Calculated properties

Formula  Space group  System  Method  Remark  Formation energy with Fermi level in mid gap [eV]
SrAgSF  P4/nmm  Sr on Ag's site, in the growth that favours it most  r²SCAN with HSE06 band edges  further charges may be stable; The perfect crystal gains by a distortion that a defect or a carrier set off in another calculation, so it is probably unstable at 0 K, and these numbers are for the undistorted form  2.32